Calculated properties

Task: estimate the r2SCAN+rVV10 result for CaSnN2 [R-3m] (temperature: 300).
Answer: r2SCAN-BTE phonon thermal conductivity at room temperature, maximised over all directions 19.94 W/m·K, isotopically pure average lattice thermal conductivity at room temperature (r2SCAN, BTE) 18.62 W/m·K, four-phonon contribution to the total scattering rate of heat-carrying phonons at room temperature (BTE, r2SCAN) 3.7 %, phonon mean free path at 50% cumulative lattice thermal conductivity at room temperature (BTE, r2SCAN) 39.6 nm, aa component of the lattice thermal conductivity tensor at room temperature (BTE with r2SCAN force constants) 19.94 W/m·K and b-axis lattice thermal conductivity at room temperature from the Boltzmann transport equation with r2SCAN 19.94 W/m·K